{"compound": "As4Ga4SZn", "space_group": "R3m", "method": "r²SCAN+rVV10", "calculated density [g/cm^3]": 5.11, "decomposition energy (negative if stable) [meV atom⁻¹]": 24, "cohesive energy of the solid [eV atom⁻¹]": 3.44}